DFT results

According to r2SCAN ΔSCF on r2SCAN+rVV10 geometries, a surface Pt atom (bonded to 9 Pt, and to Mo of the adsorbate; level with the adsorbate-free surface's top heavy atom; one of 2 alike) beside the adsorbed product of the step MoO2Cl* → MoO2* + Cl* (earlier: MoO2Cl2 dissociates at its bond to Cl) on clean (111) surface of platinum (θ = 0.94 nm⁻²) (remark: its lab check passed, but had no case like this; the program warned about the relaxation's electronic state; the product may have lower forms) has a binding energy of the Pt 4f7/2 photoemission line (zero at the Fermi level, calibrated using one measured line) of 70.69 eV, a binding energy offset of the platinum 4f7/2 photoemission peak from the substrate's own peak of -0.37 eV, an initial-state contribution to the Pt 4f7/2 core-level shift relative to the substrate peak of -0.53 eV and a final-state (screening) contribution to the Pt 4f7/2 binding energy shift from the substrate line of 0.16 eV.

According to RPBE ΔSCF on r2SCAN+rVV10 geometries, a Pt atom (bonded to 6 C, and to Ru of the surface) of intact adsorbed Pt(MeCp)Me3 on clean (0001) surface of ruthenium (θ = 0.99 nm⁻²) (remark: its lab check passed, but had no case like this; partly dissociated, with a bond stretched by over 18%; its calibration, in a metal, may not carry over; at best metastable, as a reacted form is lower; less sure for a transition metal in a compound) has a binding energy of the Pt 4f7/2 photoemission line (zero at the Fermi level, calibrated using one measured line) of 72.87 eV.

According to PBEsol ΔSCF on r2SCAN+rVV10 geometries, a Pt atom (bonded to 6 C) of gaseous (1,5-cyclooctadiene)dimethylplatinum (PtMe2(cod)) (one molecule in free space) (remark: its lab check passed, but lacked some of these elements; its calibration, in a metal, may not carry over; less sure for a transition metal in a compound) has a Pt 4f7/2 binding energy (referenced to the vacuum level, calibrated to one measured line) of 78.00 eV.

According to r2SCAN ΔSCF on r2SCAN+rVV10 geometries, a Pt atom (in C9H15Pt; bonded to 8 C) of the adsorbed product of the step Pt(MeCp)Me3 → C9H15Pt* + H* (Pt(MeCp)Me3 dissociates at a C-H bond of the ring's methyl) on clean (111) surface of iridium (θ = 0.98 nm⁻²) (remark: its lab check passed, but had no case like this; its calibration, in a metal, may not carry over; the product may have lower forms; a charge-transfer final state, so the main line may lie higher; less sure for a transition metal in a compound) has a binding energy of the Pt 4f7/2 photoemission line (zero at the Fermi level, calibrated using one measured line) of 73.36 eV.

At the r2SCAN ΔSCF on r2SCAN+rVV10 geometries level, a Pt atom (in C8H13Pt; bonded to 7 C, and to Si of the surface) of reacted Pt(MeCp)Me3 (split into C8H13Pt (on Si) and CH3 (on Si)) on clean NiSi(010) surface (indexed in Pnma with b as the shortest axis) (θ = 0.89 nm⁻²) (remark: its lab check passed, but had no case like this; the thin slab distorts; the surface is metastable, as it has a lower form; its calibration, in a metal, may not carry over; other products may be lower; less sure for a transition metal in a compound) shows a binding energy of the Pt 4f7/2 photoemission line (zero at the Fermi level, calibrated using one measured line) of 73.32 eV.